Simulation summary

Be2HgZnSe4 (P3m1) | r2SCAN | electron effective mass 0.15 m_0
Cd₂F₆Zn (P3̄m1, trigonal) | r2SCAN | lowest zone-center optical phonon frequency (negative if imaginary) -166.5 1/cm | average ε_∞ 2.878 | n_avg (long-wavelength limit, mean over directions) 1.696 | extraordinary minus ordinary refractive index 0.033
calcium peroxide (C2/c, monoclinic), +3% uniaxial strain along [010] | HSE06+BSE | E_B of the lowest-lying direct exciton 2.022 eV | first bright exciton energy E_X 4.760 eV | refractive index n at 589 nm with electron-hole interaction 1.861; vs measured: unstrained CaO2 (tetragonal, I4/mmm): refractive index 1.895 (at 589 nm)
Al₄InPSb₄ (Cm, monoclinic) | LDA (VWN) (remark: doubtful: it includes the strain energy of another functional's geometry) | energy of mixing ΔE_mix (reference states: InAl₄Sb₅ and InAl₄P₅, both in space group Cm) 21.77 meV atom⁻¹
GaPdRhZn (P4mm, tetragonal) | PET-OMat-S (machine-learned potential) | average volume per atom 14.2 A^3/atom
AuCa₂Co₃ (R3̄m, rhombohedral), -1% biaxial strain in the (10-10) plane | HISS | theoretical E_g 0.00 eV
Hg₄MgS₄Se (R3m, rhombohedral) | r2SCAN+rVV10 | E_form -0.50 eV/atom
NiRh₂Ta (P4/mmm, tetragonal) | rSCAN (remark: doubtful: it includes the strain energy of another functional's geometry) | E_form -0.53 eV/atom